DFT results

| compound | symmetry | case | theory | remark | result |
|---|---|---|---|---|---|
| amorphous In-Ga-Zn oxide (In:Ga:Zn = 5:1:6) | - | In atom (neighbours O at 2.07, 2.07, 2.08 and 2.15 Å; nearest metal In at 3.11 Å; 2.02 Å from the defect) at an O vacancy (charge +1; the missing O was bonded to 2 In and 2 Zn; nearest metals Zn at 2.0 Å, In at 2.0 Å, In at 2.1 Å, Zn at 2.2 Å and Zn at 3.1 Å) | LAK on r2SCAN geometries | a learned potential made the glass; it may ionize in a larger cell; this form is never the stable one in HSE06 | net s spin on the atom (in its PAW sphere) 0.008 electrons; net p spin on the atom (in its PAW sphere) 0.006 electrons; net d spin on the atom (in its PAW sphere) 0.005 electrons |
| amorphous In-Ga-Zn oxide (In:Ga:Zn = 1:2:1) | - | H atom (neighbours Zn at 1.67 Å (which has 3 O), Ga at 1.86 Å (5 O); nearest O at 2.45 and 2.55 Å) at interstitial H (charge -1; as H on metal; nearest metals Zn at 1.7 Å, Ga at 1.9 Å, Ga at 2.5 Å, Ga at 2.8 Å and Zn at 3.1 Å) | LAK on r2SCAN geometries | such values missed their lab check, which had only other elements; a learned potential made the glass; usually not the lowest form at this charge; includes a lasting rearrangement of the glass | quadrupole coupling C_Q of ²H 0.053 MHz; field-gradient asymmetry η 0.31 |
| a free-standing (010) film of 5 cation layers cut from monoclinic (P21/c) HfO2 | - | bare | one-shot HSE06 on r2SCAN+rVV10 orbitals and geometries | not checked against measurements; it may have no barrier to the lower form; only metastable; the k-mesh can miss a band edge | ionisation energy (face with the higher vacuum level) 8.59 eV; ionisation energy (face with the lower vacuum level) 8.52 eV; electron affinity (face with the higher vacuum level) 3.52 eV; electron affinity (face with the lower vacuum level) 3.44 eV; calculated band gap (counting any surface states) 5.1 eV |
| Ru(C2H4)Cl3 adsorbed on the Al-terminated RuAl(100) surface | - | - | optB88-vdW//rev-vdW-DF2 | the same calculation in rev-vdW-DF2 missed its lab check; the program warned about an electronic state | formation energy (against Ru(s), CH4(g), HCl(g) and H2(g)) -3.03 eV |
| the reaction cyclo[C(CH2CH3)CH(O)CHCHCHCH]* + O* → cyclo[C(CH2CH2)CH(O)CHCHCHCH]* + OH* on Ru(10-11) | - | - | RPBE//rev-vdW-DF2 | not checked against measurements | reaction energy (each species adsorbed separately) 0.64 eV |
| fully strained (unrelaxed in-plane) epitaxial Rh layer on Ag(100) | - | 2 ML thick | r2SCAN+rVV10 | - | work function 4.51 eV; shortest distance from the first layer to substrate Ag 2.85 Å; Bader charge per atom of the first layer -0.01 e; magnitude of the top layer's Hirshfeld spin moment per atom 1.49 μB; top layer's d-band centre relative to the Fermi level -1.81 eV |
| pair of neutral K and Mo atoms in vacuum | - | lowest-energy state found, separate α and β spatial orbitals | scalar-relativistic r2SCAN | - | net number of unpaired spins (1.2 Å apart) 3; net number of unpaired spins (1.3 Å apart) 3; net number of unpaired spins (1.4 Å apart) 3; net number of unpaired spins (1.5 Å apart) 3; net number of unpaired spins (1.6 Å apart) 3; net number of unpaired spins (1.8 Å apart) 5 |
| vacuum-separated Hf0.5Zr0.5O2 (011) slab containing 8 cation planes and constructed from the non-centrosymmetric orthorhombic structure (space group Pca2_1) | - | polar axis along c, alternating Hf and Zr planes, 1 NH2⁻ adsorbed on the positive surface and 1 H⁺ on the negative surface per 37 Å² cell | r2SCAN+rVV10 | not checked against measurements | mean bond length of O bound to 2 cations (at the polarization's negative face) 2.06 Å; mean Bader charge of O bound to 2 cations (at the polarization's negative face) -1.31 e; mean bond length of O bound to 3 cations (at the polarization's negative face) 2.12 Å; mean Bader charge of O bound to 3 cations (at the polarization's negative face) -1.31 e; mean bond length of OH bound to 2 cations (at the polarization's negative face) 2.21 Å; mean Bader charge of OH bound to 2 cations (at the polarization's negative face) -0.71 e |
| amorphous SiO2 with 4.1 OH per nm², carrying the product of O-H* + MoOF4 → O-MoOF3* + HF | - | reaction MoOF3* + H2 → MoHOF2* + HF, 1.45 nm² surface unit cell, gas-phase pressure of 10 Pa | transition-state theory on HSE06-D3(BJ)//r2SCAN+rVV10 | not checked against measurements; one patch of a glass that a learned potential made; the slab has a lower form | log10 of the net rate per site in s⁻¹, ignoring competing reactions (150 °C) -18.1; log10 of the net rate per site in s⁻¹, ignoring competing reactions (250 °C) -14.2; log10 of the net rate per site in s⁻¹, ignoring competing reactions (350 °C) -11.5; log10 of the net rate per site in s⁻¹, ignoring competing reactions (450 °C) -9.6 |
| scandium-doped AlN, rocksalt phase, doping level 4.17% of cation sites | - | fully relaxed, single Al46Sc2N48 SQS | HSE06 on r2SCAN+rVV10 geometries | this method missed its lab check | calculated band gap (counting any defect levels) 5.0 eV |
| InGaZnO4 | P2/m | Sn dopant on an In site paired with an O vacancy defect, ordered cations, In site: 6 O, ⟨d⟩ = 2.19 Å, O site: 1 Ga + 3 In, ⟨d⟩ = 2.15 Å, M = 0 μB (q = +3) and 1 μB (q = +2), metastable state for q = +2 | HSE06 | one charge is never the lowest (negative U); the pair isn't bound at some charges; such energies were too low in their lab check | vertical photoionization energy (electron release from charge +2) 1.68 eV; vertical emission energy if radiative (hole capture at charge +2) 1.34 eV |
| WCl5(ads) on Si-terminated WSi2(112), tetragonal phase | - | - | detailed balance with unit sticking on RPBE//rev-vdW-DF2 | the same calculation in rev-vdW-DF2 missed its lab check on binding energies | log10 of the desorption rate constant in s⁻¹ (200 °C) 5.0; log10 of the desorption rate constant in s⁻¹ (300 °C) 7.2; log10 of the desorption rate constant in s⁻¹ (400 °C) 8.8 |
| Pd5CdAs | P4/mmm | r2SCAN structure | r2SCAN + SOC | - | mean Fermi velocity 7.12 ×10⁵ m/s |
| W on In's site with added H near the interface of amorphous Al2O3 on bixbyite In2O3(001) | - | 6.6 Å into the bixbyite In2O3 from interface 1 | HISS | one site in one model; the passivant doesn't stay bonded at the defect; an unsure charge correction; not checked against measurements | passivation reaction energy (negative if exothermic) exchanging atoms with H2 molecules (Fermi level at mid-gap of bixbyite In2O3) -1.33 eV |
| AlHBr* → AlBr* + H* on Mo(110) | - | - | r2SCAN+rVV10//rev-vdW-DF2 | the same calculation in rev-vdW-DF2 missed its lab check; a bond is so stretched that an adsorbate may be little more than its pieces | activation barrier from the adsorbed reactant 0.17 eV |
| vacuum-separated ZrO2 (111) slab containing 5 cation planes and constructed from the non-centrosymmetric orthorhombic structure (space group Pca2_1) | - | polar c axis, 4 O adsorbed as peroxide per 46 Å² cell on each surface | one-shot HSE06 on r2SCAN+rVV10 orbitals and geometries | not checked against measurements; includes the effect of the field from its faces' net charge | excess energy per surface area (mean of both faces, relative to the crystal and free O2 at 0 K) 2.161 J/m²; energy relative to the bulk monoclinic (P21/c) phase and free O2 at 0 K 679.5 meV per cation; energy change from the bare film (per O added as a peroxide, taking up O2, negative if favorable) 0.654 eV |